crystal & symmetry & theory & average distance between Mo and its 14 nearest neighbours [Å] & average distance between W and its 14 nearest neighbours [Å] \\
\hline
Ge4 Mo1 Si4 Ti2 W1 & C2 & DFT-r2SCAN & 2.875 & 2.875 \\